Within DFT-r2SCAN, a Zn atom (bonded to 4 O; 3.52 Å from the defect) at an O vacancy holding one H (charge +1; as H on metal; the missing O was bonded to 2 Ga and 1 Zn; nearest metals Ga at 1.8 Å, Ga at 1.9 Å, Zn at 2.6 Å, Zn at 2.9 Å and Ga at 3.3 Å) in amorphous Ga-Zn oxide (Ga:Zn = 1:1) (remark: such values missed their lab check; a learned potential made the glass) is found to have a quadrupole coupling C_Q of ⁶⁷Zn of -17.2 MHz and a field-gradient asymmetry η of 0.61.

A Zn atom (bonded to 3 O and 1 H; to 4 O without the defect; 1.69 Å from the defect) at an O vacancy holding one H (charge +1; as H on metal; the missing O was bonded to 4 Zn; nearest metals Zn at 1.9 Å, Zn at 2.0 Å, Zn at 2.2 Å, Zn at 2.3 Å and Zn at 2.7 Å) in a-InZnO (In:Zn = 1:5) was studied in HSE06 on r²SCAN geometries (remark: such values missed their lab check; a learned potential made the glass), where its quadrupole coupling C_Q of ⁶⁷Zn equals 8.5 MHz.

A Zn atom (bonded to 4 O; 3.96 Å from the defect) at an O vacancy holding two H (charge 0; as two H on metals; the missing O was bonded to 4 Zn; nearest metals Zn at 1.6 Å, Zn at 2.1 Å, Zn at 2.1 Å, Zn at 2.7 Å and Zn at 3.5 Å) in a-GaZnO (Ga:Zn = 1:5) was studied in DFT-r2SCAN (remark: such values missed their lab check; a learned potential made the glass; includes a lasting rearrangement of the glass), where its quadrupole coupling C_Q of ⁶⁷Zn equals 23.8 MHz and its field-gradient asymmetry η equals 0.79.